Calculated properties

compound & space group & case & theory & remark & result \\
\hline
niobium diboride & P6/mmm, no. 191 & vacancy-assisted Ag migration, substituting for Nb, as a complex with a vacant Nb site & r²SCAN & - & silver Bader net charge in the minimum-energy state 0.24 e; magnetic moment of Ag in the lowest-energy state 0 Bohr magnetons; ΔV$_{rel}$ (ground state) -0.6 Å³; minimum Ag-B distance in the ground state 2.19 Å; minimum Ag-Nb distance in the ground state 2.85 Å \\
interstitial Ag in amorphous Ga$_{2}$O$_{3}$ & - & charge +1 e, most stable site in each amorphous cell, cell-averaged & r²SCAN & a learned potential made the glass & Q$_{B}$(Ag) 0.66 e; total spin magnetic moment 0.0 Bohr magnetons \\
interstitial Ag in amorphous Si$_{4}$O$_{5}$N$_{2}$ & - & charge 0 e, most stable site in each amorphous cell, cell-averaged & r²SCAN & a learned potential made the glass; charge or spin leaves the guest in some cells & Q$_{B}$(Ag) 0.49 e; total spin magnetic moment 1 Bohr magnetons \\